H-transfer step from adsorbed CH₂C(O)CHC(C)O to the Mo(321) surface, CH₂C(O)CHC(C)O* → CH₂C(O)CC(C)O* + H* by r2SCAN+rVV10//rev-vdW-DF2 (remark: not checked against measurements) → reaction energy for separately adsorbed reactants and products -0.11 eV
Ru(0001) with 8.9 F per nm² on its terrace, etch step *RuF3 + *F → RuF4(g) (the Ru is an adatom, and takes F from the terrace), 1.01 nm² cell by r2SCAN+rVV10 (remark: not checked against measurements; the path was followed in a higher electronic state) → ΔE to the adsorbed final state, prior to desorption -0.69 eV